Simulation summary

- cubic TaC (100)/tetragonal SnO2 (100): r2SCAN+rVV10 shortest interatomic distance across the interface 2.08 Å, dipole-induced potential shift at the interface -2.20 eV